Computed values

According to r2SCAN, phosphorus on the silicon site complexed with boron on the carbon site in 3C-carborundum [F-43m] (3C polytype, charge 0, C3v symmetry, atom: the defect's P, with 3 C and 1 B as neighbours) has an on-site force constant (stiffest axis, with all other atoms held) of 31.8 eV/Å², an on-site force constant (middle axis, with all other atoms held) of 27.3 eV/Å² and an on-site force constant (softest axis, with all other atoms held) of 27.3 eV/Å². At the r2SCAN level, B on Mg's site next to Li on Mg's site in MgO [Fm-3m] (charge 0, Cs symmetry, atom: the defect's Li, with 6 O and 1 B as neighbours) shows an on-site force constant (stiffest axis, with all other atoms held) of 5.44 eV/Å², an on-site force constant (middle axis, with all other atoms held) of 4.74 eV/Å² and an on-site force constant (softest axis, with all other atoms held) of 2.93 eV/Å². At the r2SCAN level, gallium on the zirconium site complexed with carbon on the oxygen site in monoclinic zirconium(IV) oxide (charge +1, at a 3-fold site of O, C1 symmetry, atom: the defect's C, with 2 O, 1 Ga and 1 Zr as neighbours) (remark: the structure may be metastable in r2SCAN) shows an on-site force constant (stiffest axis, with all other atoms held) of 35.9 eV/Å², an on-site force constant (middle axis, with all other atoms held) of 22.8 eV/Å² and an on-site force constant (softest axis, with all other atoms held) of 14.4 eV/Å². According to r2SCAN, an oxygen self-interstitial complexed with silicon on the hafnium site in HfZrO4 (hafnium zirconate) [Pc] (polar orthorhombic phase, Hf and Zr in alternate (001) planes, charge +2, at a 4-fold site of O, C1 symmetry, atom: the defect's O with the shorter distance to its nearest O, with 1 O, 1 Si and 1 Zr as neighbours) has an on-site force constant (stiffest axis, with all other atoms held) of 26.7 eV/Å², an on-site force constant (middle axis, with all other atoms held) of 20.3 eV/Å² and an on-site force constant (softest axis, with all other atoms held) of 4.92 eV/Å².